Ga<sub>6</sub>AlAs<sub>4</sub>Sb<sub>3</sub> [Cm, No. 8], silicon incorporated on the antimony sublattice (site 3 of 3), 1 of 9 replaced
functional: r²SCAN
cell parameter a: 7.142 Å
b-axis length: 4.125 Å
c: 23.83 Å
mean dopant–neighbour distance over the 4 closest atoms: 2.395 Å
change in average atomic volume: -1.615 %